We ran r2SCAN+rVV10 with HSE06 band edges on Si(110) covered by SrBi<sub>2</sub>Ta<sub>2</sub>O<sub>9</sub>(100), lattice match 3 and found that its valence band lineup (SrBi<sub>2</sub>Ta<sub>2</sub>O<sub>9</sub> measured from Si) is -2.88 eV and its conduction band lineup (SrBi<sub>2</sub>Ta<sub>2</sub>O<sub>9</sub> measured from Si) is -0.260 eV. We ran r2SCAN+rVV10 on the In(110)/TbMg(110) interface, lattice match 3 and found that its work of separation per unit area is 2.04 J m-2, its shortest nearest-neighbour distance across the interface is 2.99 Å and its ΔΦ (In relative to TbMg) is 0.419 eV.